First-principles data

formula; method; remark; reaction energy (electronic) [eV]; Gibbs reaction energy at 200 °C, all gases at 1 bar each [eV]; Gibbs reaction energy at 300 °C, all gases at 1 bar each [eV]; Gibbs reaction energy at 400 °C, all gases at 1 bar each [eV]
reaction MoF6(g) + 2 (CH3)3CNH2(g) → Mo(s) + 2 CH3C(CH2)CH3(g) + N2(g) + 6 HF(g); optB88-vdW//rev-vdW-DF2; this method missed its lab check, putting depositions too far uphill; 4.76; 0.10; -0.78; -1.67